Simulation summary

We ran r²SCAN+rVV10 on a neutral Al-on-P antisite (site 2 of 3) in Al4P3Sb (R3m) (32-atom cell) (remark: doubtful: the moment doesn't fit the electron count, so bands are partly filled on this k-mesh) and found that its net spin moment of the cell is 1.182 μB and its largest spin moment on one atom is 0.117 μB. We ran DFT-PBEsol on a substitutional In dopant (InGe) (site 1 of 2) in 4H-germanium (P6_3/mmc, No. 194) (with 12.5% indium) (remark: doubtful) and found that its net spin moment of the cell is 0.133 μB and its largest spin moment on one atom is 0.024 μB. We ran mBJ on Ga substituting for Zr in BaSrZrTiO6 (F-43m) (1 in 4) (remark: doubtful) and found that its net spin moment of the cell is 0.358 μB and its largest spin moment on one atom is 0.046 μB. When a Nb-for-Zr substitution (NbZr) in monoclinic zirconia (P2_1/c, No. 14) (1 in every 8 substituted) is calculated with optB88-vdW, the net spin moment of the cell is 1 μB and the largest spin moment on one atom is 0.708 μB. We ran rSCAN on a Ga-for-Ge substitution (GaGe) in monoclinic LiGeTaO5 (C2/c, No. 15) (1 in every 4 substituted) and found that its net spin moment of the cell is 1 μB and its largest spin moment on one atom is 0.229 μB. We ran DFT-PBEsol on the neutral Ni vacancy (VNi) in rock-salt nickel oxide (32-atom supercell) (remark: doubtful) and found that its net spin moment of the cell is 11.98 μB and its largest spin moment on one atom is 0.812 μB. When the neutral As vacancy (VAs) (next to 3 Al and 1 Ga) in trigonal Al2GaAs3 (P3m1, No. 156) (24-atom supercell) is calculated with DFT (LDA) (remark: doubtful: the moment doesn't fit the electron count, so bands are partly filled on this k-mesh), the net spin moment of the cell is 0.781 μB and the largest spin moment on one atom is 0.138 μB. When the neutral Mg vacancy (VMg) (site 2 of 2) in rhombohedral Mg2GeSiO6 (R3, No. 146) (40-atom supercell) is calculated with DFT-PBE, the net spin moment of the cell is 2 μB and the largest spin moment on one atom is 0.258 μB. We ran PBE+D3(BJ) on a S-for-Cl substitution (SCl) in rhombohedral lithium chloride (LiCl) (R-3m, No. 166) (3.7% S doping, +1% biaxial strain in the (111) plane) and found that its net spin moment of the cell is 1 μB and its largest spin moment on one atom is 0.463 μB. When a neutral P-on-B antisite (4-fold site) in B2NP (P3m1) (36-atom cell) is calculated with PBE0 (remark: doubtful), the net spin moment of the cell is 0.500 μB and the largest spin moment on one atom is 0.058 μB. We ran DFT-PBE on a neutral S vacancy in WMoS2Te2 (P-6m2) (24-atom cell) and found that its net spin moment of the cell is 0.000 μB and its largest spin moment on one atom is 0.000 μB. We ran DFT-PBE on a neutral Y-on-Zn antisite (YZn) in tetragonal ZnYAsO (P4/nmm, No. 129) (32-atom supercell) (remark: doubtful) and found that its net spin moment of the cell is 0.189 μB and its largest spin moment on one atom is 0.031 μB.